First-principles data

Compound & Symmetry & Theory & Calculated energy band gap [eV] \\
\hline
TiNbO₄(OH) & Pnma, no. 62 & HSE06 & 4.64 \\
Sc2MnFe2 & Pmmn & r²SCAN & 0.00 \\
Rb₃NiO₃ & C2/m, no. 12 & HSE06 & 2.84 \\
La₂Pt₃AuSn₄ & P-4m2, no. 115 & r²SCAN & 0.00 \\